DFT results

r²SCAN gives Ba3ZrSb2As3 [P63/mcm] a formation energy of -1.05 eV per atom. r2SCAN+D4 predicts that NH4SiBr3 [R3m, no. 160] has a formation energy of -0.51 eV per atom. PBE gives BaPdO3 [P63/mmc, no. 194] a formation energy of -1.45 eV per atom. r²SCAN predicts that Cu5ZnO8 [I-4m2, no. 119] has a formation energy of -0.78 eV per atom. r²SCAN predicts that Cs3Ag(CN)2 [P-3m1, no. 164] has a formation energy of -0.23 eV per atom. r²SCAN gives potassium triniobate [Pm-3m, no. 221] a formation energy of -2.31 eV per atom. r²SCAN gives manganese monoxide [P21/c, no. 14] a formation energy of -1.84 eV per atom. When MnO (cubic, Fm-3m) is measured, the formation enthalpy is -385 kJ/mol (298 K). r2SCAN+rVV10 predicts that CuHg2InTe4 [I-42m, no. 121] has a formation energy of -0.25 eV per atom. r²SCAN predicts that MgZr2Si2 [P4/mbm, no. 127] has a formation energy of -0.68 eV per atom. r2SCAN+rVV10 gives BaAg2As2 [I4/mmm, no. 139] a formation energy of -0.59 eV per atom. r²SCAN predicts that Y6CoTe2 [Amm2, no. 38] (non-spin-polarized) has a formation energy of -0.71 eV per atom. r²SCAN gives Sr2Ag9Zn8 [R-3m] a formation energy of -0.13 eV per atom. r²SCAN gives LiNb2Ir2Ga2 [P-4m2, no. 115] a formation energy of -0.61 eV per atom. r2SCAN+rVV10 predicts that La2Rh2Cl [P-6m2, no. 187] has a formation energy of -1.22 eV per atom. r²SCAN gives PbThO3 [P21/m] a formation energy of -2.94 eV per atom. r2SCAN+rVV10 gives Ti2Os2Be [I4/mmm, no. 139] a formation energy of -0.30 eV per atom. r²SCAN gives NbMn6Ga2Ge4 [P6/mmm, no. 191] a formation energy of -0.17 eV per atom. r²SCAN gives Zr6AgAu [Pm-3, no. 200] a formation energy of -0.19 eV per atom. r²SCAN predicts that LuAu [Cmcm] has a formation energy of -0.93 eV per atom. r²SCAN predicts that La3Pd2Au2Zn4 [Immm, no. 71] has a formation energy of -0.72 eV per atom. r²SCAN gives yttrium metaborate [C2, no. 5] a formation energy of -2.85 eV per atom. r²SCAN gives FePd10Al [P3m1] a formation energy of -0.26 eV per atom. PBE gives bismuth orthovanadate [R3, no. 146] a formation energy of -1.85 eV per atom. PBE gives MoSCl [F-43m, no. 216] a formation energy of -0.92 eV per atom. PBE gives CsAg [Fm-3m] a formation energy of 0.09 eV per atom. HSE06 gives Lu2WO6 [P212121, no. 19] a formation energy of -3.07 eV per atom. r²SCAN gives V2Ni3 [Immm, no. 71] a formation energy of -0.19 eV per atom. r²SCAN gives CrRuP [Pnma] a formation energy of -0.63 eV per atom. r²SCAN gives Be10Al2C5N2 [R3m, no. 160] a formation energy of -0.53 eV per atom. r²SCAN predicts that Sc2Al [P63/mmc, no. 194] has a formation energy of -0.38 eV per atom. PBE predicts that GdPdSb [P63mc, no. 186] has a formation energy of -1.08 eV per atom. r²SCAN predicts that AgPdO3 [Cmmm, no. 65] has a formation energy of -0.36 eV per atom.